Simulation summary

Compound	System	Functional	Remark	Result
HfCp2Cl2 adsorbed on Si0.5Ge0.5(100)-(2×1), with one H on each dimer atom	coverage 0.82 per nm², intact	r2SCAN+rVV10	not checked against measurements; one random arrangement of the alloy	adsorption energy (negative if bound) -0.59 eV
EtOH adsorbed on amorphous Si3N4 with 4.3 NH2 and 4.3 NH per nm²	coverage 0.86 per nm², intact	RPBE-D3//r2SCAN+rVV10	not checked against measurements; one small patch, and a learned potential made the glass; the surface is metastable, as it has a lower form	adsorption energy (negative if bound) -0.81 eV
EtOH adsorbed on bare bixbyite In2O3(111)	coverage 0.56 per nm², intact	r2SCAN+rVV10	-	adsorption energy (negative if bound) -1.24 eV
AlCl3 on a free-standing WS2 monolayer	coverage 0.72 per nm², intact	RPA@PBEsol//r2SCAN+rVV10	not checked against measurements; counts from the monomer, though the vapour can be largely dimers	adsorption energy (negative if bound) -0.57 eV
adsorbed CO on tetragonal MoSi2(112) (Si termination, 2.4 Cl/nm² preadsorbed)	1.65 nm² cell	optB88-vdW//rev-vdW-DF2	the same calculation in rev-vdW-DF2 missed its lab check on clean surfaces	adsorption energy (negative if bound) -1.01 eV
Ta(NMe2)5 adsorbed on amorphous Al2O3 with 7.2 F per nm²	coverage 0.45 per nm², intact	HSE06-D3//r2SCAN+rVV10	not checked against measurements; partly dissociated, with a bond stretched by over 18%; one small patch, and a learned potential made the glass; the surface is metastable, as it has a lower form; a bond of the surface opens	adsorption energy (negative if bound) -2.17 eV
TaCl5 adsorbed on 4H-SiC(0001), with one OH on each top Si atom	coverage 1.02 per nm², intact	ωB97M-V//r2SCAN+rVV10	not checked against measurements; an idealized termination	adsorption energy (negative if bound) -0.54 eV
H2S(ads) on clean Ta(110)	coverage 0.81 per nm², intact	RPA@PBEsol//r2SCAN+rVV10	not checked against measurements; at best metastable, as a reacted form is lower in r2SCAN+rVV10	adsorption energy (negative if bound) -0.96 eV
SbH3 on α-cristobalite SiO2(101) with 4.9 single silanols per nm²	coverage 0.61 per nm², intact	r2SCAN+rVV10	this method missed its lab check	adsorption energy (negative if bound) -0.26 eV
HCl adsorbed on Si(111)-(1×1)-F with monolayer F termination of the top Si atoms	coverage 0.87 per nm², intact	HSE06-D3//r2SCAN+rVV10	not checked against measurements; an idealized termination	adsorption energy (negative if bound) -0.13 eV
MoF6(ads) on clean Cu(111)	coverage 1.14 per nm², intact	r2SCAN+rVV10	this method missed its lab check	adsorption energy (negative if bound) -1.55 eV
atomic H adsorbed on bare monoclinic ZrO2(-111)	coverage 0.75 per nm²	RPBE-D3//r2SCAN+rVV10	not checked against measurements; a self-trapped state could be lower; the gap nearly closes, so it's sensitive to the cell and method	adsorption energy (negative if bound) -1.36 eV; adsorption energy (against half a free H2 molecule) 0.93 eV
CO adsorbed on a freestanding MoS2 monolayer with one S vacancy per 16 top-layer S sites	coverage 0.72 per nm², intact	r2SCAN+rVV10	not checked against measurements; not fully relaxed	adsorption energy (negative if bound) -1.18 eV
CH3CCH on the mixed aluminum/nickel-terminated NiAl (110) surface	-	rev-vdW-DF2	this method missed its lab check	adsorption energy (negative if bound) -2.01 eV; formation energy (against CH4(g) and H2(g)) 2.83 eV
SiH2Cl2(ads) on clean Al(111)	coverage 0.91 per nm², intact	rev-vdW-DF2	the same calculation in r2SCAN+rVV10 missed its lab check; partly dissociated, with a bond stretched by over 18%; at best metastable, as a reacted form is lower in r2SCAN+rVV10	adsorption energy (negative if bound) -0.89 eV
SiMe3(NEt2) adsorbed on TiN(111), with a full layer of NH in the places of the next N	coverage 1.08 per nm², intact	vdW-DF2	not checked against measurements; an idealized termination	adsorption energy (negative if bound) -0.64 eV